Calculated properties

## BeCdSn₂Bi₄ [I4̄, No. 82]
HSE06 results
DOS within ~0.2 eV of E_F: 0.030 states/eV per atom

## ordered Mg₀.₅Cd₀.₅Sc [P4/mmm, No. 123]
r²SCAN results
DOS within ~0.2 eV of E_F: 1.055 states/eV per atom
Fermi-surface average of v_F: 2.516 10⁵ m/s
intraband plasma frequency ω_p (isotropic average): 3.491 eV
Drude plasma frequency for light polarized in the basal plane: 3.069 eV
Drude ħω_p (c-axis component): 4.210 eV
product of resistivity and electron mean free path, averaged over directions: 12.32 10⁻¹⁶ Ω m²

## Ti₄GaGe [P6̄m2, No. 187]
LDA results
DOS within ~0.2 eV of E_F: 0.988 states/eV per atom

## delta-Pd₂Al₃ [P3̄m1, No. 164]
PBEsol results
DOS within ~0.2 eV of E_F: 0.231 states/eV per atom